Relaxed structures from a DFT study of a vacancy of O next to a vacancy of O in Ga2O3 (C2/m); on the O site with 3 Ga at a mean 1.91 Å and the O site with 3 Ga at a mean 1.87 Å

They can include metastable forms, forms that only their symmetry keeps from distorting, and reference structures, such as a clean host or a free molecule. Many lattices were held, and may come from another functional. Learned potentials proposed many of the starting structures, and made any amorphous part.

A supercell with the defect (68 Ga and 100 O atoms, charge +1, net moment 1 μB), relaxed in HSE06:
168
Lattice="-3.3507 -4.5598 -11.2842 -1.3888 -12.1593 5.641 -10.8679 6.0797 -5.6454" pbc="T T T"
Ga -13.517 1.519 -15.269
O -13.089 -4.561 -13.483
O -13.058 -1.522 -13.494
O -13.052 1.517 -13.493
Ga -10.174 0.005 -12.955
Ga -10.175 -3.043 -12.932
O -9.201 -1.518 -12.652
O -9.209 -4.557 -12.543
Ga -13.44 -3.027 -12.355
Ga -13.448 -6.087 -12.342
Ga -13.396 -0.003 -12.331
O -5.367 -4.561 -11.653
O -11.524 -6.031 -11.625
O -11.528 -3.087 -11.634
O -11.505 -0.024 -11.647
O -7.432 -6.082 -10.953
O -13.56 -7.576 -10.915
O -13.659 -4.56 -10.929
O -7.438 -3.059 -10.919
O -13.556 -1.543 -10.921
Ga -5.554 -6.083 -10.26
Ga -11.865 -4.555 -10.278
Ga -11.658 -10.618 -10.247
Ga -11.643 -7.572 -10.247
Ga -5.565 -3.048 -10.235
Ga -11.644 -1.542 -10.244
Ga -11.671 1.496 -10.234
O -9.729 -7.462 -9.897
O -3.64 -6.079 -9.91
O -9.743 -1.66 -9.896
O -9.764 1.449 -9.91
Ga -8.781 -9.021 -9.621
Ga -8.775 -5.849 -9.597
Ga -8.812 -3.289 -9.606
Ga -8.792 -0.106 -9.624
O -12.006 -12.136 -9.089
O -11.993 -9.084 -9.093
O -5.921 -7.589 -9.085
O -11.971 -6.03 -9.088
O -5.905 -4.578 -9.078
O -11.975 -3.084 -9.085
O -5.901 -1.535 -9.066
O -12.003 -0.034 -9.081
O -11.992 3.025 -9.084
O -8.332 -12.174 -7.855
O -8.322 0 -7.852
O -8.348 -9.102 -7.831
O -8.333 -3.034 -7.814
Ga -5.458 -13.688 -7.306
Ga -5.461 -10.639 -7.309
Ga -11.564 -9.116 -7.317
Ga -5.443 -7.594 -7.323
Ga -11.559 -6.066 -7.303
Ga -5.417 -4.564 -7.317
Ga -11.558 -3.034 -7.298
Ga -5.439 -1.53 -7.296
Ga -11.568 0 -7.301
Ga -11.558 3.039 -7.302
O -10.538 -4.559 -7.058
O -4.477 -12.162 -7.021
O -10.577 -10.632 -7.014
O -4.476 -9.115 -7.016
O -10.557 -7.583 -7.046
O -4.441 -6.087 -7.01
O -4.442 -3.046 -7.008
O -10.578 -1.519 -7.002
O -10.574 1.516 -7.011
O -10.561 4.558 -7.024
Ga -8.681 -13.703 -6.677
Ga -8.67 -10.679 -6.703
Ga -2.526 -3.041 -6.692
Ga -8.66 -1.489 -6.698
Ga -8.666 1.52 -6.684
Ga -8.721 -7.719 -6.557
Ga -8.692 -4.438 -6.571
O -6.821 -7.559 -6.057
O -6.801 -4.601 -6.052
O -6.786 -13.687 -6.004
O -6.796 -10.632 -6.003
O -12.891 -9.121 -6.013
O -12.895 -6.077 -6.019
O -6.777 -1.528 -5.988
O -6.778 1.517 -5.995
O -8.857 -6.08 -5.371
O -8.84 -12.181 -5.281
O -2.687 -4.568 -5.275
O -2.692 -1.523 -5.281
O -8.831 0.002 -5.272
O -8.822 3.045 -5.272
O -8.846 -9.148 -5.242
O -8.831 -3.022 -5.229
Ga -6.965 -12.185 -4.587
Ga -6.952 -9.146 -4.568
Ga -13.063 -7.612 -4.599
Ga -6.914 -6.078 -4.628
Ga -6.929 -3.006 -4.559
Ga -6.94 0.015 -4.585
Ga -6.937 3.051 -4.589
O -5.033 -15.205 -4.269
O -5.057 -12.178 -4.272
O -5.055 -9.099 -4.281
O -11.137 -7.626 -4.297
O -5.018 -6.078 -4.286
O -11.143 -4.567 -4.304
O -5.026 -3.04 -4.282
O -11.17 -1.516 -4.266
O -5.032 0.009 -4.26
O -11.166 1.525 -4.263
Ga -4.046 -13.685 -3.983
Ga -4.122 -10.642 -3.966
Ga -4.032 -7.597 -3.984
Ga -10.175 -6.094 -3.987
Ga -4.031 -4.556 -3.98
Ga -10.198 -3.034 -3.952
Ga -4.039 -1.511 -3.989
Ga -10.18 0.004 -3.981
Ga -10.17 3.042 -3.987
Ga -10.207 -9.176 -3.95
O -7.297 -7.588 -3.469
O -7.282 -4.566 -3.468
O -7.28 -10.657 -3.427
O -7.275 -1.497 -3.411
O -7.274 1.527 -3.421
O -3.574 -13.677 -2.211
O -3.596 -10.641 -2.215
O -9.707 -9.126 -2.197
O -3.579 -7.604 -2.211
O -9.702 -6.074 -2.221
O -3.587 -4.556 -2.206
O -9.707 -3.034 -2.195
O -3.592 -1.518 -2.218
O -3.599 1.513 -2.208
Ga -6.834 -7.601 -1.685
Ga -6.827 -4.567 -1.685
Ga -6.83 -10.65 -1.649
Ga -6.821 -1.512 -1.638
O -5.84 -12.169 -1.365
O -5.845 -9.121 -1.395
O -5.841 -6.085 -1.397
O -11.957 -4.553 -1.386
O -5.853 -3.044 -1.385
Ga -3.928 -12.162 -1.048
Ga -3.933 -9.118 -1.049
Ga -10.044 -7.595 -1.047
Ga -3.932 -6.076 -1.05
Ga -10.051 -4.558 -1.038
Ga -3.935 -3.03 -1.041
Ga -3.909 -0.005 -1.042
O -2.034 -9.129 -0.372
O -8.159 -7.586 -0.374
O -2.042 -6.079 -0.363
O -8.152 -4.535 -0.37
O -2.028 -3.044 -0.366
O -4.092 -10.642 0.358
O -4.096 -7.599 0.354
O -10.209 -6.063 0.358
O -4.098 -4.546 0.359
Ga -2.204 -10.643 1.043
Ga -2.214 -7.595 1.048
Ga -2.212 -4.555 1.041
O -6.415 -9.097 1.36
O -6.399 -6.017 1.373
Ga -5.434 -10.622 1.658
Ga -5.438 -7.562 1.652
O -2.516 -12.167 2.198
O -2.538 -9.127 2.197
O -2.562 -6.075 2.202
Ga -2.07 -12.16 3.978
